1. reaction Cu(Me-amd)* → Cu* + Me-amd* on Al-terminated θ-CuAl2(001) precovered with 16.4 H per nm², 1.46 nm² cell, Me-amd: N,N'-dimethylacetamidinate: rev-vdW-DF2 (remark: this method missed its lab check on clean surfaces' barriers; the saddle has no imaginary mode on a rigid slab; the surface itself rearranges; the layer rearranges into a higher form than its reference, and a lower one may exist; the search may have missed a lower arrangement of the layer; may include a further rebuilding of the surface; the clean surface was searched harder than the layer) energy of the transition state less that on the clean surface, both relative to the gas 0.01 eV
2. amorphous In-Ga-Zn-O (In:Ga:Zn = 1:3:6), O atom (bonded to 1 Ga and 3 Zn; 3.65 Å from the defect) at interstitial H (charge +1; as a hydroxyl; nearest metals Ga at 2.4 Å, Ga at 2.5 Å, Zn at 2.8 Å, In at 3.4 Å and Zn at 3.5 Å): HSE06 on r²SCAN geometries (remark: such values missed their lab check; a learned potential made the glass) quadrupole coupling C_Q of ¹⁷O -3.03 MHz
3. Cl-covered monoclinic HfO2(-111), 9.2 Cl atoms/nm², reaction Hf* + 4 Cl* + 2 CH3COOH(g) → Hf vacancy + HfCl2(CH3COO)2(g) + 2 HCl(g) at a top Hf atom (originally bonded to 4 O and 3 Cl), 1.31 nm² surface cell: r²SCAN+rVV10 (remark: this method missed its lab check on which materials etch; includes the strain of a crowded layer; may include a rearrangement of the surface) overall reaction energy per atom removed 1.25 eV
4. polar orthorhombic (Pca21) HfO2 with Al on 6.25% of the cation sites and Nb on 6.25% of the cation sites, clamped to the polar phase's (001) plane at +2% biaxial strain, in its own lowest orientation, one quasi-random Hf28Al2Nb2O64 cell: r2SCAN (remark: not checked against measurements) energy relative to the monoclinic film 71.0 meV per formula unit
5. 4H-silicon carbide (P6_3mc), vanadium at the Si position complexed with Cl at the C position, 4H polytype, charge +3, spin 1/2, on the quasi-cubic site of C and the quasi-cubic site of Si, about Cs symmetry, nucleus: C with 4 Si at 1.85 to 1.89 Å, 3.96 Å from the atom with the most spin, mean of 2 alike: r²SCAN on HSE06 geometries net spin on the atom (in its Voronoi cell) 0.010 electrons
6. reaction SiHCl3* → SiHCl2* + Cl* on Si-terminated MnP-type RhSi(011) (axes b < a < c) precovered with 7.6 Cl per nm², surface cell area 1.58 nm²: rev-vdW-DF2 (remark: the layer rearranges into a higher form than its reference, and a lower one may exist) Cl-Si distance in the transition state (breaking bond) 2.38 Å, magnitude of the transition state's imaginary frequency (rigid slab) 97 cm-1, net Bader charge on the adsorbate in the transition state -0.14 e, zero-point correction to the forward barrier -0.03 eV
7. cubic strontium titanate (Pm-3m), Pd in an interstitial position (Pd_i): r²SCAN with HSE06 band edges + a polaron self-interaction correction (remark: a lower state may be missing) zero phonon line (hole capture at charge +1) 2.49 eV, relaxation energy (hole capture at charge +1) 1.02 eV, mean phonon energy (hole capture at charge +1) 61 meV, lower bound on the Huang Rhys factor (hole capture at charge +1) 16.6, classical barrier to nonradiative capture (hole capture at charge +1) 0.53 eV, emission width at 300 K (hole capture at charge +1) 0.65 eV
8. bare Ti(0001) surface, ordered monolayer of the carboxylic acid C9H18O2 (R-COOH → RCOO* + ½ H2, R = octyl): r²SCAN+rVV10 on rev-vdW-DF2 geometries (remark: not checked against measurements; r2SCAN+rVV10's magnetism here may be an artefact; a small difference, which magnifies errors; at one density or more, a carboxylate has bent over, and binds through its carbon too; at one density or more, without spin, though the layer may be magnetic) reaction energy per added molecule (on going from 3.85 to 4.49 per nm², negative if favourable) -6.0 eV, reaction energy per added molecule (on going from 4.49 to 5.39 per nm², negative if favourable) -3.7 eV
9. isolated F adatom on a freestanding 2H-phase MoS2 monolayer biaxially stretched by 2%: HSE06 (remark: not checked against measurements) binding energy of the free neutral atom to the sheet (positive if bound) 1.07 eV
10. Al(C2H5)2Cl/RuAl(110) with mixed Al/Ru termination: detailed balance with unit sticking on r²SCAN+rVV10//rev-vdW-DF2 (remark: the same calculation in rev-vdW-DF2 missed its lab check on binding energies; some starts fell apart, so it may be short-lived; the slab's lower magnetic state isn't used) log10 of the desorption rate constant in s⁻¹ (200 °C) -9.8, log10 of the desorption rate constant in s⁻¹ (300 °C) -4.8, log10 of the desorption rate constant in s⁻¹ (400 °C) -1.3
11. amorphous gallium zinc oxide with an atomic Ga:Zn ratio of 2:1, O atom (bonded to 1 Ga and 2 Zn; 3.79 Å from the defect) at an O vacancy holding two H (charge 0; as two H on metals; the missing O was bonded to 3 Ga; nearest metals Ga at 1.8 Å, Ga at 2.1 Å, Ga at 2.2 Å, Zn at 3.4 Å and Ga at 3.5 Å): LAK on r²SCAN geometries (remark: such values missed their lab check; a learned potential made the glass) quadrupole coupling C_Q of ¹⁷O 5.25 MHz
12. gallium antimonide (F-43m), Ga-site Be in the core of the 90° Ga-core Shockley partial, Burgers vector 1/6⟨112⟩, line along ⟨110⟩, glide plane (111), core structure: glide set, with the double-period reconstruction, one defect per 17.3 Å of line: r2SCAN (remark: this method missed its lab check in Si; only the best place tried, as it's hardly bound or is repelled; includes the potential of a charged line, which depends on the cell) binding energy to the dislocation (positive if they attract, charge -1) -0.18 eV